{"formula": "AuCuSn2", "sg": "Pnnm", "case": "+1.5% biaxial strain in the (100) plane", "xc": "DFT (PBE)", "longest Au bond length in the first coordination shell [Å]": 2.895, "lattice strain Δd/d_0 of the (100) planes [%]": -0.915}
{"formula": "InAuO", "sg": "Cmme", "xc": "DFT (PBEsol)", "longest Au bond length in the first coordination shell [Å]": 2.014}
{"formula": "CoAuGeSi", "sg": "Pmn21", "case": "-3.6% biaxial strain in the (010) plane", "xc": "DFT (PBEsol)", "longest Au bond length in the first coordination shell [Å]": 3.005, "lattice strain Δd/d_0 of the (010) planes [%]": 4.596}
{"formula": "AuSn2Sb2", "sg": "Aea2", "case": "-1% (001) biaxial strain", "xc": "DFT (PBEsol)", "longest Au bond length in the first coordination shell [Å]": 2.913, "lattice strain Δd/d_0 of the (001) planes [%]": 1.241}